Simulation summary

## Si(100)-(2×1), with one F on each dimer atom, one impact of a neutral 5 eV Cl atom, incident along the normal, on a line that passes 1.31 Å from Si 2.5 Å below the top and 0.63 Å from Si 3.9 Å below the top, slab at 0 K, depths below the host's highest atom, negative above it
r²SCAN molecular dynamics results
remark: the total energy wasn't well conserved; one trajectory, not a mean
gain in potential energy (at 292.5 fs): 1.70 eV